First-principles data

Calculations on the point defect Pb_Al in intermetallic Pt3Al (#140) (1 of 8 replaced) with rMS-RPBEl (remark: doubtful: it includes the strain energy of another functional's geometry) yield a substitutional energy of 2.90 eV.
Calculations on the (11-20) facet of KUF6 (potassium uranium fluoride) (#148) (thickness t = 7.7 Å) with DFT-PBEsol yield an average nearest-neighbor distance ⟨d_NN⟩ of 2.141 angstrom, a geometric slab thickness excluding atomic radii of 7.193 angstrom and a min. internuclear distance of 2.037 angstrom.
With DFT (LDA), we obtain for B2 cobalt monoaluminide (#221) an electronic DOS in a window of about ±0.4 eV centered on the Fermi energy of 0.493 states/eV per atom.
Calculations on the neutral point defect V_Cu in LiSr2CuO4 (lithium strontium copper oxide) (#123) (32-atom supercell, referenced to the pure elements) with DFT-HSE06 (remark: doubtful: it includes the strain energy of another functional's geometry) yield a formation energy E_f of 5.30 eV.